DFT results

Task: estimate the r²SCAN result for an In atom (bonded to 5 O; 3.59 Å from the defect) at an O vacancy holding one H (charge +1; as H on metal; the missing O was bonded to 2 In and 1 Zn; nearest metals In at 1.7 Å, In at 2.4 Å, Ga at 3.1 Å, Zn at 3.3 Å and In at 3.6 Å) in amorphous InGaZnO4 of low density (4.75 g/cm³) (remark: not checked against measurements; a learned potential made the glass; without the cell's charged background, about 0.2 eV higher per unit of positive charge; with the core hole its sign may differ).
Answer: initial-state In 1s binding-energy shift (relative to its element's mean in the defect-free film) 0.23 eV and initial-state In 1s binding-energy shift (relative to the same atom without the defect) 0.07 eV

Q: What does r²SCAN give for an In atom (neighbours O at 2.04, 2.07, 2.07 and 2.12 Å; nearest metal Zn at 3.23 Å; 2.21 Å from the defect) at an O vacancy (charge +2; the missing O was bonded to 3 In and 1 Zn; nearest metals In at 2.2 Å, In at 2.6 Å, Zn at 2.7 Å, In at 2.7 Å and In at 3.3 Å) in amorphous indium gallium zinc oxide with an atomic ratio of In:Ga:Zn = 2:1:1 (remark: not checked against measurements; a learned potential made the glass; includes a lasting rearrangement of the glass; without the cell's charged background, about 0.2 eV higher per unit of positive charge; with the core hole its sign may differ)?
A: The initial-state In 1s binding-energy shift (relative to its element's mean in the defect-free film) is 0.61 eV and the initial-state In 1s binding-energy shift (relative to the same atom without the defect) is 0.72 eV.

Task: estimate the r²SCAN result for an In atom (bonded to 6 O; 3.68 Å from the defect) at interstitial H (charge +1; as a hydroxyl; nearest metals Ga at 2.4 Å, In at 2.7 Å, In at 2.8 Å, Ga at 3.1 Å and Ga at 3.3 Å) in indium gallium oxide (amorphous, 1 In per 1 Ga) (remark: not checked against measurements; a learned potential made the glass; without the cell's charged background, about 0.2 eV higher per unit of positive charge; with the core hole its sign may differ).
Answer: initial-state In 1s binding-energy shift (relative to its element's mean in the defect-free film) -0.33 eV and initial-state In 1s binding-energy shift (relative to the same atom without the defect) -0.05 eV

Task: estimate the r²SCAN result for an In atom (bonded to 5 O; 3.67 Å from the defect) at an O vacancy holding two H (charge +2; as one H on metal and a hydroxyl; the missing O was bonded to 4 In; nearest metals In at 2.1 Å, In at 2.2 Å, In at 2.3 Å, In at 2.7 Å and In at 3.6 Å) in amorphous indium gallium zinc oxide with an atomic ratio of In:Ga:Zn = 4:1:1 (remark: not checked against measurements; a learned potential made the glass; includes a lasting rearrangement of the glass; without the cell's charged background, about 0.2 eV higher per unit of positive charge; with the core hole its sign may differ).
Answer: initial-state In 1s binding-energy shift (relative to its element's mean in the defect-free film) -0.23 eV and initial-state In 1s binding-energy shift (relative to the same atom without the defect) 0.05 eV

Task: estimate the r²SCAN result for an In atom (bonded to 5 O; 3.20 Å from the defect) at interstitial H (charge +1; as a hydroxyl; nearest metals Ga at 2.4 Å, In at 2.7 Å, Ga at 2.8 Å, Ga at 3.0 Å and In at 3.2 Å) in amorphous In-Ga oxide (In:Ga = 2:1) (remark: not checked against measurements; a learned potential made the glass; without the cell's charged background, about 0.2 eV higher per unit of positive charge; with the core hole its sign may differ).
Answer: initial-state In 1s binding-energy shift (relative to its element's mean in the defect-free film) 0.01 eV and initial-state In 1s binding-energy shift (relative to the same atom without the defect) 0.02 eV

Task: estimate the r²SCAN result for an In atom (bonded to 6 O; 3.62 Å from the defect) at an O vacancy holding one H (charge -1; as H on metal; the missing O was bonded to 3 In and 1 Ga; nearest metals Ga at 1.3 Å, In at 1.7 Å, In at 2.6 Å, In at 2.6 Å and In at 3.7 Å) in indium gallium oxide (amorphous, 3 In per 1 Ga) (remark: not checked against measurements; a learned potential made the glass; metals trap two of the electrons, and in HSE06 such forms are almost never as stable as charge +1; without the cell's charged background, about 0.2 eV higher per unit of positive charge; with the core hole its sign may differ).
Answer: initial-state In 1s binding-energy shift (relative to its element's mean in the defect-free film) -0.17 eV and initial-state In 1s binding-energy shift (relative to the same atom without the defect) 0.01 eV

Task: estimate the r²SCAN result for an In atom (bonded to 6 O; 2.88 Å from the defect) at interstitial H (charge +1; as a hydroxyl; nearest metals In at 2.9 Å, In at 2.9 Å, In at 2.9 Å, In at 3.1 Å and In at 3.1 Å) in In₂O₃ (amorphous) (remark: not checked against measurements; a learned potential made the glass; without the cell's charged background, about 0.2 eV higher per unit of positive charge; with the core hole its sign may differ).
Answer: initial-state In 1s binding-energy shift (relative to its element's mean in the defect-free film) 0.08 eV and initial-state In 1s binding-energy shift (relative to the same atom without the defect) 0.19 eV

Task: estimate the r²SCAN result for an In atom (bonded to 4 O; 3.33 Å from the defect) at an O vacancy holding two H (charge +2; as one H on metal and a hydroxyl; the missing O was bonded to 2 In and 2 Zn; nearest metals Zn at 2.0 Å, In at 2.1 Å, In at 2.6 Å, Zn at 3.0 Å and Zn at 3.0 Å) in indium zinc oxide (amorphous, 1 In per 2 Zn) (remark: not checked against measurements; a learned potential made the glass; without the cell's charged background, about 0.2 eV higher per unit of positive charge; with the core hole its sign may differ).
Answer: initial-state In 1s binding-energy shift (relative to its element's mean in the defect-free film) 0.29 eV and initial-state In 1s binding-energy shift (relative to the same atom without the defect) 0.10 eV

Q: What does r²SCAN give for an In atom (bonded to 6 O; 3.50 Å from the defect) at interstitial H (charge -1; as H on metal; nearest metals Ga at 1.7 Å, In at 1.9 Å, Zn at 2.2 Å, Ga at 3.0 Å and In at 3.4 Å) in amorphous indium gallium zinc oxide with an atomic ratio of In:Ga:Zn = 3:1:2 (remark: not checked against measurements; a learned potential made the glass; the structure isn't a minimum in HSE06; usually not the lowest form at this charge; without the cell's charged background, about 0.2 eV higher per unit of positive charge; with the core hole its sign may differ)?
A: The initial-state In 1s binding-energy shift (relative to its element's mean in the defect-free film) is 0.11 eV and the initial-state In 1s binding-energy shift (relative to the same atom without the defect) is 0.09 eV.

Task: estimate the r²SCAN result for an In atom (with a share of the trapped electrons; neighbours O at 2.12, 2.12, 2.23, 2.33 and 2.64 Å; nearest metal In at 2.78 Å; 3.52 Å from the defect) at interstitial H (charge -1; as a hydroxyl; nearest metals Zn at 2.5 Å, Ga at 2.5 Å, Zn at 2.5 Å, In at 2.6 Å and In at 2.8 Å) in amorphous indium gallium zinc oxide with an atomic ratio of In:Ga:Zn = 3:1:1 (remark: not checked against measurements; a learned potential made the glass; it may ionize in a larger cell; metals trap two of the electrons, and in HSE06 such forms are almost never as stable as charge +1; includes a lasting rearrangement of the glass; without the cell's charged background, about 0.2 eV higher per unit of positive charge; with the core hole its sign may differ).
Answer: initial-state In 1s binding-energy shift (relative to its element's mean in the defect-free film) 0.09 eV and initial-state In 1s binding-energy shift (relative to the same atom without the defect) 0.42 eV

Task: estimate the r²SCAN result for an In atom (bonded to 5 O; 3.65 Å from the defect) at an O vacancy holding two H (charge 0; as two H on metals; the missing O was bonded to 1 In, 1 Ga and 2 Zn; nearest metals Ga at 1.9 Å, Zn at 2.1 Å, Zn at 2.1 Å, In at 2.4 Å and Zn at 3.3 Å) in amorphous In-Ga-Zn oxide (In:Ga:Zn = 2:1:3) (remark: not checked against measurements; a learned potential made the glass; with the core hole its sign may differ).
Answer: initial-state In 1s binding-energy shift (relative to its element's mean in the defect-free film) -0.28 eV and initial-state In 1s binding-energy shift (relative to the same atom without the defect) -0.07 eV

Task: estimate the r²SCAN result for an In atom (with a share of the trapped electrons; neighbours O at 2.07, 2.14 and 2.23 Å; nearest metal Zn at 2.59 Å; 2.91 Å from the defect) at interstitial H (charge -1; as a hydroxyl; nearest metals Zn at 2.4 Å, Zn at 2.7 Å, In at 2.7 Å, In at 2.7 Å and In at 2.8 Å) in amorphous indium gallium zinc oxide with an atomic ratio of In:Ga:Zn = 1:3:6 (remark: not checked against measurements; a learned potential made the glass; metals trap two of the electrons, and in HSE06 such forms are almost never as stable as charge +1; includes a lasting rearrangement of the glass; without the cell's charged background, about 0.2 eV higher per unit of positive charge; with the core hole its sign may differ).
Answer: initial-state In 1s binding-energy shift (relative to its element's mean in the defect-free film) 0.38 eV and initial-state In 1s binding-energy shift (relative to the same atom without the defect) 0.44 eV

Q: What does r²SCAN give for an In atom (bonded to 5 O; 3.27 Å from the defect) at interstitial H (charge -1; as H on metal; nearest metals In at 1.8 Å, In at 2.0 Å, Ga at 3.2 Å, In at 3.3 Å and Zn at 3.5 Å) in amorphous indium gallium zinc oxide with an atomic ratio of In:Ga:Zn = 10:1:1 (remark: not checked against measurements; a learned potential made the glass; usually not the lowest form at this charge; without the cell's charged background, about 0.2 eV higher per unit of positive charge; with the core hole its sign may differ)?
A: The initial-state In 1s binding-energy shift (relative to its element's mean in the defect-free film) is 0.16 eV and the initial-state In 1s binding-energy shift (relative to the same atom without the defect) is 0.04 eV.

Task: estimate the r²SCAN result for an In atom (bonded to 5 O; 2.97 Å from the defect) at an O vacancy (charge +2; the missing O was bonded to 2 In and 1 Ga; nearest metals Ga at 2.0 Å, Ga at 2.4 Å, In at 2.4 Å, In at 3.0 Å and Ga at 3.0 Å) in amorphous indium gallium zinc oxide with an atomic ratio of In:Ga:Zn = 1:3:2 (remark: not checked against measurements; a learned potential made the glass; includes a lasting rearrangement of the glass; without the cell's charged background, about 0.2 eV higher per unit of positive charge; with the core hole its sign may differ).
Answer: initial-state In 1s binding-energy shift (relative to its element's mean in the defect-free film) -0.08 eV and initial-state In 1s binding-energy shift (relative to the same atom without the defect) 0.00 eV

Q: What does r²SCAN give for an In atom (bonded to 5 O; 3.67 Å from the defect) at an O vacancy (charge +2; the missing O was bonded to 1 In and 2 Ga; nearest metals In at 2.2 Å, Ga at 2.2 Å, Ga at 2.3 Å, In at 3.4 Å and Zn at 3.4 Å) in amorphous indium gallium zinc oxide with an atomic ratio of In:Ga:Zn = 2:3:1 (remark: not checked against measurements; a learned potential made the glass; without the cell's charged background, about 0.2 eV higher per unit of positive charge; with the core hole its sign may differ)?
A: The initial-state In 1s binding-energy shift (relative to its element's mean in the defect-free film) is 0.63 eV and the initial-state In 1s binding-energy shift (relative to the same atom without the defect) is 0.18 eV.

Task: estimate the r²SCAN result for an In atom (neighbours O at 2.08, 2.13, 2.14, 2.16 and 2.62 Å; nearest metal Zn at 3.02 Å; 2.49 Å from the defect) at interstitial H (charge +1; as a hydroxyl; nearest metals Zn at 2.3 Å, Zn at 2.4 Å, Zn at 2.4 Å, In at 2.5 Å and Zn at 2.6 Å) in amorphous indium gallium zinc oxide with an atomic ratio of In:Ga:Zn = 1:1:4 (remark: not checked against measurements; a learned potential made the glass; includes a lasting rearrangement of the glass; without the cell's charged background, about 0.2 eV higher per unit of positive charge; with the core hole its sign may differ).
Answer: initial-state In 1s binding-energy shift (relative to its element's mean in the defect-free film) 0.73 eV and initial-state In 1s binding-energy shift (relative to the same atom without the defect) 0.32 eV

Q: What does r²SCAN give for an In atom (bonded to 5 O; to 6 O without the defect; 3.83 Å from the defect) at interstitial H (charge -1; as a hydroxyl; nearest metals Ga at 2.3 Å, In at 2.5 Å, Ga at 2.6 Å, In at 2.8 Å and Ga at 2.9 Å) in amorphous In-Ga-Zn oxide (In:Ga:Zn = 1:2:1) (remark: not checked against measurements; a learned potential made the glass; it may ionize in a larger cell; metals trap two of the electrons, and in HSE06 such forms are almost never as stable as charge +1; includes a lasting rearrangement of the glass; without the cell's charged background, about 0.2 eV higher per unit of positive charge; with the core hole its sign may differ)?
A: The initial-state In 1s binding-energy shift (relative to its element's mean in the defect-free film) is -0.01 eV and the initial-state In 1s binding-energy shift (relative to the same atom without the defect) is 0.04 eV.